QSGW gives double perovskite Sr2AlTaO6 a calculated electronic band gap of 6.60 eV.